Computed values

Task: estimate the ωB97M-V//ωB97X-D3(BJ) result for gaseous Ti(SiH3)(NMe2)3 (name: tris(dimethylamido)(silyl)titanium).
Answer: √⟨r²⟩ of the orbital emptied upon vertical ionization 1.7 Å